r2SCAN+rVV10 run on Ba2Ni2Ga [R-3m] finished: intensity reflection coefficient at 450 nm = 47 %, intensity reflection coefficient at 550 nm = 47 %, intensity reflection coefficient at 633 nm = 46 %, intensity reflection coefficient at 650 nm = 45 %
r²SCAN run on rhombohedral intermetallic ScTi2Cu6 [#166] finished: worst-axis ρ_0λ = 13.9 ×10⁻¹⁶ Ω m²
r²SCAN run on Ti3Cu2Au2 [I4/mmm] finished: worst-axis ρ_0λ = 44.7 ×10⁻¹⁶ Ω m²
HSE06 run on tetragonal BiAg2SbTe4 [#119] finished: bandgap calculated with spin–orbit coupling (SOC) = 0.00 eV
r2SCAN+rVV10 run on HfZrBiSb [P-6m2] finished: average QTAIM charge of Hf = 1.46 e, average QTAIM charge of Zr = 1.41 e, average QTAIM charge of Bi = -1.25 e, average QTAIM charge of Sb = -1.62 e
r²SCAN run on orthorhombic plutonium ruthenium gallium hydride (PuRuGaH2) [#63] finished: worst-axis ρ_0λ = 114 ×10⁻¹⁶ Ω m²
r²SCAN run on cubic intermetallic AuGaSn [#216] finished: number of 5s electrons per tin atom in filled states = 1.5, normalized first moment of the occupied Sn 5s projected density of states about E_F = -7.34 eV, number of 5p electrons per tin atom in filled states = 2.5, normalized first moment of the occupied Sn 5p projected density of states about E_F = -3.86 eV
r²SCAN run on tetragonal intermetallic VRuRh2 [#123] finished: size of the Ru NMR quadrupolar coupling C_Q = 20.5 MHz, highest nuclear quadrupole resonance frequency of ruthenium = 6.16 MHz, V_zz(Rh) = -1.68 ×10²¹ V/m², electric field gradient asymmetry η at the rhodium nucleus = 0.42